DFT results

| compound | symmetry | functional | remark | energy of mixing from GaAlBP3 and GaAlBAs3 in the Imm2 structure [meV/atom] |
|---|---|---|---|---|
| Ga2Al2B2AsP5 | C2 | TPSSh | doubtful: it includes the strain energy of another functional's geometry | 12.07 |